| formula | symmetry | functional | calculated electronic band gap [eV] |
|---|---|---|---|
| HfSiC2 | P3m1 | GGA-PBEsol | 1.20 |